Computed values

SevenNet-l3i5 (machine-learned potential) gives Ba4MgSe5 [R-3m] a formation energy from the elements of -1.8 eV/atom.